Q: What does r²SCAN ΔSCF on r²SCAN+rVV10 geometries give for a surface W atom (bonded to 10 W, and to C of the adsorbate; 0.1 Å above the adsorbate-free surface's top heavy atom; one of 2 alike) beside intact adsorbed CoCp(CO)2 on bare (110)-oriented tungsten surface (surface coverage 0.88 nm⁻²) (remark: its lab check passed, but had no case like this; at best metastable, as a reacted form is lower)?
A: The core-level W 4f7/2 binding energy (from the Fermi level, calibrated to one measured line) is 31.37 eV, the core-level W 4f7/2 binding-energy shift (relative to the substrate's own line) is -0.02 eV, the initial-state part of the W 4f7/2 shift (relative to the substrate's own line) is 0.13 eV and the final-state (screening) part of the W 4f7/2 shift (relative to the substrate's own line) is -0.15 eV.